Calculated properties

compound	space group	system	theory	remark	result
KBiS2	P4/mmm	-	GGA-PBEsol	-	lattice constant a 4.186 Å; c lattice constant 5.693 Å; density ρ 5.196 g/cc; average nearest-neighbor distance 2.847 Å; shortest interatomic distance 2.847 Å
Ba₂FeNbO₆ (barium ferroniobate)	P4/mmm, #123	Ca_Ba, 1 in every 6 substituted	GGA-PBEsol	not the ground state	lattice constant a 3.969 Å; c lattice constant 8.147 Å; doped-site bond distance d_avg, averaged over the 12 nearest neighbours 2.809 Å; relative change in mean atomic volume -1.487 %